Computed values

| Compound | Space group | Case | Theory | CRTA Seebeck coefficient α at a p-type carrier density of 10²⁰ cm⁻³ and 900 K [μV/K] | Hole conductivity effective mass m*_c (p = 10²⁰ cm⁻³, T = 900 K) [m0] | Fermi surface complexity factor at 900 K for a hole concentration of 10²⁰ cm⁻³ | p-type power factor maximised over carrier concentration at 900 K for a 10 fs scattering time [μW/(cm K²)] | Best-axis power factor S²σ at optimal hole doping at 900 K for a relaxation time of 10 fs [μW/(cm K²)] | Ratio of the maximum p-type power factor along the best axis to the worst-axis power factor at the same carrier concentration and 900 K |
|---|---|---|---|---|---|---|---|---|---|
| BiGeTe₃ | R3̄, #148 | temperature: 900, bands: hse06, doping: 20 | Boltzmann transport at a constant relaxation time (r2SCAN's bands fitted to HSE06's, with spin-orbit coupling) | 213 | 0.49 | 2.1 | 31.8 | 36.5 | 1.6 |